According to scalar-relativistic r²SCAN, an isolated pair of neutral Ti and Kr atoms (lowest electronic state found, spin-unrestricted) has an excess of α over β electrons at an interatomic distance of 0.6 Å of 0.00, an excess of α over β electrons at an interatomic distance of 0.7 Å of 2, an excess of α over β electrons at an interatomic distance of 0.8 Å of 2, an excess of α over β electrons at an interatomic distance of 0.9 Å of 2, an excess of α over β electrons at an interatomic distance of 1 Å of 4 and an excess of α over β electrons at an interatomic distance of 1.1 Å of 6.

At the r²SCAN+rVV10//rev-vdW-DF2 level, the reaction CH3NCCH* + O* → CH2NCCH* + OH* on Ru(10-11) (remark: not checked against measurements) shows a ΔE_rxn (species adsorbed separately) of 0.54 eV.